With GFN1-xTB (tight binding), we obtain for a neutral Si vacancy (V_Si) (site 5 of 5) in Si₄C (Imm2, No. 44) (30-atom simulation cell) a near-Fermi-level density of states (DOS, window half-width ≈ 0.4 eV) of 0.153 states/eV per atom.

Calculations on ordered PdSi₂.₅Ge₀.₅P₂ (P1, No. 1) with HISS yield a harmonic average of the effective mass of holes over crystal directions of 0.308 m0 and a formation energy referenced to the P1 phases of PdSi₃P₂ and PdGe₃P₂ of 12.06 meV per atom.

With DFT-LDA, we obtain for a neutral Cd interstitial in Mg2CdZn5O8 (R3m) (48-atom cell) a calculated widest gap in the density of states around E_F of 0.615 eV and a calculated E_LUMO − E_HOMO of 0.615 eV.

With r2SCAN+D3(BJ), we obtain for the (10-10) surface of Pd5Zn (P-62m) (4.1 Å film) a specific surface energy of 2.2 J/m².